PBEsol with the coupling to phonons predicts that ZrTa₂NbB₄ (Pmm2, no. 25) has a linear specific heat coefficient of 5.76 mJ/(mol K²).
PBEsol with the coupling to phonons predicts that BaLaAu₂Sb₂ (P3̄m1, no. 164) has a linear specific heat coefficient of 11.51 mJ/(mol K²).
PBEsol with the coupling to phonons gives ScSiS (P4/nmm, no. 129) a linear specific heat coefficient of 3.08 mJ/(mol K²).
PBEsol with the coupling to phonons predicts that C14 Laves phase ScTc2 (P63/mmc) has a linear specific heat coefficient of 21.66 mJ/(mol K²).